Q: What does PBEsol give for Ta3V3FeIr [R3]?
A: The bulk modulus B0 is 243 GPa.

Task: estimate the PBEsol result for Al6As5Se [C2/m].
Answer: bulk modulus B0 88 GPa

Task: estimate the PET-MAD-S 1.6 (machine-learned potential) result for Al2RhIr3W2 [I4mm].
Answer: bulk modulus B0 230 GPa

Q: What does PBEsol give for GaRhV2 [I4/mmm]?
A: The bulk modulus B0 is 210 GPa.

Task: estimate the MACE-MPA-0 (machine-learned potential) result for YLaSbO2 [I4mm].
Answer: bulk modulus B0 75 GPa

Task: estimate the PET-OMat-S (machine-learned potential) result for GaNiPdMn [I-4m2].
Answer: bulk modulus B0 136 GPa

Task: estimate the PBEsol result for Zn2Zr3Sc2 [R3m].
Answer: bulk modulus B0 88 GPa

Q: What does PET-OMat-S (machine-learned potential) give for SnPd3Ni3Sr2 [P1]?
A: The bulk modulus B0 is 82 GPa.

Q: What does PBEsol give for LuYF6 [Fm-3m]?
A: The bulk modulus B0 is 81 GPa.

Task: estimate the PBEsol result for IrLa3O7 [Cmcm].
Answer: bulk modulus B0 126 GPa

Q: What does PET-OMat-S (machine-learned potential) give for Ag3Br5 [C2/m]?
A: The bulk modulus B0 is 11 GPa.

Q: What does PBEsol give for BiLa2Te [R-3m]?
A: The bulk modulus B0 is 57 GPa.

Task: estimate the MACE-MPA-0 (machine-learned potential) result for Cs4Cu2SbBi [Amm2].
Answer: bulk modulus B0 13 GPa

Task: estimate the PET-OMat-S (machine-learned potential) result for Hg3Zn3Se3STe2 [Cm].
Answer: bulk modulus B0 44 GPa

Task: estimate the PET-MAD-S 1.6 (machine-learned potential) result for Y3CTe [Cmcm].
Answer: bulk modulus B0 63 GPa

Task: estimate the PET-OMat-S (machine-learned potential) result for FeTiZr3Hf2Se2 [Cm].
Answer: bulk modulus B0 116 GPa